Calculated properties

With DFT-r2SCAN, we obtain for rhombohedral V3Fe4Ga (R-3m, no. 166) a mean atomic volume of 13 Å³/atom.